Simulation summary

1. MgZn$_{4}$O$_{5}$ in Immm, (001)-plane biaxial strain: +2%, cell clamped out of plane: DFT-PBEsol (remark: doubtful) hole effective mass (harmonic mean over directions) 0.894 m_0
2. C3H8ClNO4 in P21/c: SCAN+rVV10 (remark: doubtful) hole effective mass (harmonic mean over directions) 4.510 m_0
3. LiSb$_{3}$O$_{8}$ in C2/m: DFT (LDA) (remark: doubtful) hole effective mass (harmonic mean over directions) 1.669 m_0
4. Li$_{2}$RaGeSe$_{4}$ in I-42m, [100] axis strained uniaxially by -2.4%: SOGGA hole effective mass (harmonic mean over directions) 0.746 m_0, E$_{strained}$ − E$_{unstrained}$ 2.106 meV per atom, applied uniaxial stress (σ > 0 for tension) -1.074 GPa
5. Ba5N2SeS in Cm, on the lattice of Sr5N2SeS: DFT-PBEsol hole effective mass (harmonic mean over directions) 1.334 m_0
6. CdZnTe$_{2}$ in Pna2$_{1}$, [001] axis strained uniaxially by -1.2%: BLYP+D3(BJ) hole effective mass (harmonic mean over directions) 0.182 m_0
7. C$_{5}$H$_{7}$N$_{11}$O$_{6}$ in P-1: optB88-vdW (remark: doubtful) hole effective mass (harmonic mean over directions) 5.173 m_0
8. C$_{34}$H$_{44}$ in P-1, at 4.5 GPa: r²SCAN+rVV10 (remark: doubtful) hole effective mass (harmonic mean over directions) 3.240 m_0
9. Xe in Fm-3m: LDA+SOC (remark: doubtful: the result may owe much to the strain of another method's geometry) hole effective mass (harmonic mean over directions) 1.725 m_0
10. Pb3STeSe in C2/m, +2.4% biaxial strain in the (100) plane, other dimensions held: AM05 (remark: doubtful) hole effective mass (harmonic mean over directions) 0.178 m_0
11. MgTe in P-3m1: rev-vdW-DF2 hole effective mass (harmonic mean over directions) 0.378 m_0, G$_{VRH}$ 8.61 GPa, VRH-averaged elastic modulus E 22.69 GPa, single-crystal elastic constant C11 47.60 GPa, single-crystal elastic constant C12 26.68 GPa
12. Be$_{2}$Cd$_{3}$SSe$_{4}$ in I-4m2: DFT-PBEsol hole effective mass (harmonic mean over directions) 0.269 m_0
13. magnesium pyrovanadate (Mg$_{2}$V$_{2}$O$_{7}$) in P-1, (001) plane strained biaxially by -3%: DFT (r2SCAN) (remark: doubtful) hole effective mass (harmonic mean over directions) 3.071 m_0
14. Au3NbS3Se in R3m: DFT (LDA) hole effective mass (harmonic mean over directions) 0.442 m_0
15. α-oxygen (O), at 4.5 GPa: r²SCAN+D3(BJ) (remark: doubtful) hole effective mass (harmonic mean over directions) 3.251 m_0
16. InSbSSe$_{2}$ in P3m1, [11-20] axis strained uniaxially by +0.5%: r²SCAN+D3(BJ) hole effective mass (harmonic mean over directions) 0.525 m_0, optical transition energy (median) 3.440 eV, E$_{strained}$ − E$_{unstrained}$ 0.110 meV per atom, applied uniaxial stress (σ > 0 for tension) 0.294 GPa
17. Li2Ba2AsBi in P-6m2: DFT (r2SCAN) hole effective mass (harmonic mean over directions) 0.271 m_0
18. HfZrSeO5 in Pm, -1.5% uniaxial strain along [010]: MVS (remark: doubtful) hole effective mass (harmonic mean over directions) 0.607 m_0
19. Al$_{4}$TeSe$_{2}$S in P3m1: PBEsol+D3(BJ) hole effective mass (harmonic mean over directions) 0.306 m_0
20. MgAlGaHfO6 in R3: WC (remark: doubtful) hole effective mass (harmonic mean over directions) 1.874 m_0
21. HfTi$_{7}$O$_{16}$ in P1, uniaxial ε_[001] = +2%, ε$_{⊥}$ = 0: GFN1-xTB (tight binding) hole effective mass (harmonic mean over directions) 2.715 m_0, E$_{strained}$ − E$_{unstrained}$ 2.676 meV per atom, applied uniaxial stress (σ > 0 for tension) 4.316 GPa
22. indium trifluoride (InF$_{3}$) in R-3c: DFT-PBEsol (remark: doubtful) hole effective mass (harmonic mean over directions) 2.648 m_0
23. sodium tetrathioarsenate (Na$_{3}$AsS$_{4}$) in I-43m: r²SCAN+D3(BJ)-ATM hole effective mass (harmonic mean over directions) 0.956 m_0
24. C$_{7}$H$_{8}$O$_{2}$Te in P-1: rVV10 (remark: doubtful) hole effective mass (harmonic mean over directions) 2.225 m_0